DFT results

BaMgLaRuO6 (I-4), Rb incorporated on the Ba sublattice (RbBa), 1 out of 4 | GGA-PBEsol (remark: not the ground state) | calculated electronic gap between occupied and empty levels 0.000 eV
AgNb3O8 (Cm), P substituting for O (site 7 of 8), 1 in 24 | HLE16 | calculated electronic gap between occupied and empty levels 0.620 eV
Si7Ge3Sn4 (P1), neutral Sn-on-Ge antisite (SnGe) (next to 4 Sn), 28-atom supercell | GGA-PBEsol | calculated electronic gap between occupied and empty levels 0.000 eV
BiSbOS2 (Cmme), N incorporated on the S sublattice (NS) (4-fold site), 1 out of 12 | LDA | calculated electronic gap between occupied and empty levels 0.000 eV
Al6PAs3Sb2 (P3m1), neutral As vacancy defect (VAs) (site 1 of 3), 48-atom supercell | r²SCAN | calculated electronic gap between occupied and empty levels 0.000 eV
Hf2Zr2TiSe10 (P3m1), neutral Hf vacancy defect (VHf) (site 2 of 2), 45-atom supercell | HSE06+D3(BJ) | calculated electronic gap between occupied and empty levels 0.000 eV
Hf4ZrS4Se6, Sb incorporated on the Se sublattice (SbSe) (site 4 of 6) in a sheet, dopant: Sb, 16.7% | GGA-PBEsol | calculated electronic gap between occupied and empty levels 0.000 eV
Rb6In5GeAs6 (P1), far pair | SCAN+rVV10 | calculated electronic gap between occupied and empty levels 0.000 eV